Calculated properties

* B2 iron monosilicide, (001) in-plane biaxial strain of +3%: r2SCAN density of states within about 0.2 eV of the Fermi level 0.305 states/eV per atom, energy relative to the unstrained cell 30.70 meV/atom, mean in-plane stress, positive in tension 15.36 GPa